Calculated properties

Within PBEsol ΔSCF on r2SCAN+rVV10 geometries, a Mo atom (bonded to O and 4 Cl, and to O of the surface) of intact adsorbed MoOCl4 on bare anatase TiO2(101) (coverage 0.86 per nm²) (remark: its lab check passed, but had no case like this; partly dissociated, with a bond stretched by over 18%; its calibration, in a metal, may not carry over; at best metastable, as a reacted form is lower; less sure, as electrons probably drifted into a level that the hole pulls down; functionals disagree widely; less sure for a transition metal in a compound) is found to have an EB(Mo 3d5/2) (adsorbate-free surface E_vac = 0, calibrated to one experimental line) of 237.73 eV. A surface Mo atom (bonded to H and 10 Mo, and to Si of the adsorbate; level with the adsorbate-free surface's top heavy atom; one of 2 alike) beside reacted SiH3Cl (split into SiH2 (on Mo), H (on Mo) and Cl (on Mo)) on bare Mo(110) surface (coverage 0.89 per nm²) was studied in PBEsol ΔSCF on r2SCAN+rVV10 geometries (remark: its lab check passed, but had no case like this; other products may be lower), where its Mo 3d5/2 binding energy (referenced to the Fermi level, calibrated to one measured line) equals 227.61 eV and its XPS chemical shift of Mo 3d5/2 from the substrate component equals -0.29 eV. Within PBEsol ΔSCF on r2SCAN+rVV10 geometries, a Mo atom (bonded to 5 Cl, and to O of the surface) of intact adsorbed MoCl5 on a-Al2O3 (7.2 OH/nm²) (coverage 0.90 per nm²) (remark: its lab check passed, but had no case like this; one small patch, and a learned potential made the glass; the surface is metastable, as it has a lower form; its calibration, in a metal, may not carry over; less sure, as electrons probably drifted into a level that the hole pulls down; about the mean of a spin-split line; less sure for a transition metal in a compound) is found to have an EB(Mo 3d5/2) (adsorbate-free surface E_vac = 0, calibrated to one experimental line) of 236.56 eV. Within PBEsol ΔSCF on r2SCAN+rVV10 geometries, a Mo atom (in a molecule with no bond to the surface; bonded to 4 N) of intact adsorbed Mo(NtBu)2(NMe2)2 on NH2/NH-terminated β-Si3N4(0001) with 6.0 NH2 nm⁻² and 6.0 NH nm⁻² (coverage 0.67 per nm²) (remark: its lab check passed, but had no case like this; its calibration, in a metal, may not carry over; less sure for a transition metal in a compound) is found to have an EB(Mo 3d5/2) (adsorbate-free surface E_vac = 0, calibrated to one experimental line) of 234.32 eV. A Mo atom (bonded to 1 O at 2.21 Å, 9 Mo at 2.59 to 3.25 Å and 1 Al at 2.75 Å; bonded to the added Al; in the electrode's outer plane) at Al on Mo's site (1.0 Å outside the electrode's outer plane) in a stack of amorphous Al2O3 sandwiched between Mo(110) electrodes with 6.2 additional O atoms/nm² was studied in PBEsol ΔSCF on r2SCAN geometries (remark: atoms' shifts narrowly missed their lab check; one small model of the interface; the stack has a lower, rebuilt form), where its Mo 3d5/2 BE (vs. EF, calibrated to one measured line) equals 227.88 eV, its Mo 3d core-level shift relative to the mean binding energy inside the defect-free electrode equals -0.25 eV, its initial-state Mo 3d CLS vs. the mean electrode-interior line without the defect equals -0.16 eV and its final-state shift ΔE_final(Mo 3d) from the defect-free electrode-interior average equals -0.09 eV. Within PBEsol ΔSCF on r2SCAN+rVV10 geometries, a Mo atom (bonded to 2 O and 2 Cl, and to 2 O of the surface) of intact adsorbed MoO2Cl2 on hydroxylated (-111) surface of monoclinic HfO2 (2.3 terminal OH/nm², 2.3 bridging OH/nm², 2.3 H2O/nm²) (coverage 0.76 per nm²) (remark: its lab check passed, but had no case like this; its calibration, in a metal, may not carry over; a bond of the surface opens; less sure, as electrons probably drifted into a level that the hole pulls down; functionals disagree widely; less sure for a transition metal in a compound) is found to have an EB(Mo 3d5/2) (adsorbate-free surface E_vac = 0, calibrated to one experimental line) of 236.95 eV. Within PBEsol ΔSCF on r2SCAN+rVV10 geometries, a Mo atom (bonded to 6 F, and to O of the surface) of intact adsorbed MoF6 on hydroxylated β-Ga2O3(010), with 5.8 terminal OH and 5.8 bridging OH per nm² (coverage 0.73 per nm²) (remark: its lab check passed, but had no case like this; its calibration, in a metal, may not carry over; at best metastable, as a reacted form is lower; a bond of the surface opens; less sure, as electrons probably drifted into a level that the hole pulls down; functionals disagree widely; less sure for a transition metal in a compound) is found to have an EB(Mo 3d5/2) (adsorbate-free surface E_vac = 0, calibrated to one experimental line) of 238.93 eV.